the aqueous equilibrium [Pt(NH3)2(H2O)2]²⁺ + NH3 ⇌ [Pt(NH3)3(H2O)]²⁺ + H2O / ωB97M-V/C-PCM//B3LYP-D4 with no outer waters (remark: the same calculation in ωB97M-V/SMD missed its lab check) / log10 of the binding constant at 25 °C: 13.9
[Al(H₂O)₆]³⁺ + NCS⁻ ⇌ [Al(NCS)(H₂O)₅]²⁺ + H₂O in water, ligand, in any protonation state: thiocyanate / PBE0-D3(BJ)/SMD//B3LYP-D4 with 12 explicit outer waters (remark: the same calculation in ωB97M-V/SMD missed its lab check; the method's mean absolute error on like measurements is 2.2 log units) / log10 of the binding constant at 25 °C: 1.2
[Ru(H₂O)₆]³⁺ + NO₂⁻ ⇌ [Ru(NO₂)(H₂O)₅]²⁺ + H₂O in water, ligand, in any protonation state: nitrite / LC-ωPBE-D3(BJ)/SMD//B3LYP-D4 with no outer waters (remark: the same calculation in ωB97M-V/SMD missed its lab check; the method's mean absolute error on like measurements is 8.8 log units) / log10 of the binding constant at 25 °C: 15.4
reaction [La(H₂O)₉]³⁺ + SO₄²⁻ ⇌ [La(SO₄)(H₂O)₇]⁺ + 2 H₂O in aqueous solution, ligand, in any protonation state: sulfate / PBE0-D3(BJ)/SMD//B3LYP-D4 with 12 explicit outer waters (remark: the same calculation in ωB97M-V/SMD missed its lab check; the method's mean absolute error on like measurements is 2.2 log units) / log10 of the binding constant at 25 °C: 5.7